crystal; space group; case; theory; result
4H-zinc sulfide; -; neutral V_S (site 1 of 2), supercell of 32 atoms, under zinc-rich conditions; GGA-PBEsol; E_form 2.1 eV
orthorhombic Ag2Cd(110) surface; Immm; d_slab = 9.8 Å; PET-OMat-S (machine-learned potential); surface energy σ 0.6 J m⁻²
Sn2STe; R-3m; (11-20) surface, 4.3 Å film; PW91; E_vac − E_CBM 3.7 eV
monoclinic W3MoTe7Se; Pm; -; PBE+D3(BJ); E_form -0.2 eV per atom
monoclinic Pt2Pd2GeSi3; Pm; biaxially strained by -1.6% in the ordered crystal's own (001) plane; GGA-PBEsol; "lattice constant a 5.511 angstrom; lattice constant b 3.520 angstrom; unit cell dimension c 6.122 angstrom"
orthorhombic HfTa2ZrSi4; Pmm2; Nb_Ta (site 1 of 2), +2% biaxial strain in the (001) plane ({10-10} of the parent hexagonal lattice), 12.5% Nb doping; GGA-PBE; density of states within about 0.4 eV of the Fermi energy 0.458 states/eV per atom
α-quartz germanium dioxide; -; N_O, site fraction 1/18; PBE+D3; "M_tot per cell 1 Bohr magnetons; largest atomic spin magnetic moment 0.780 Bohr magnetons"
monoclinic BiSbS3; C2/m; freestanding sheet, thickness of 2 layers; PBE+D3(BJ); E_vac − E_CBM 4.9 eV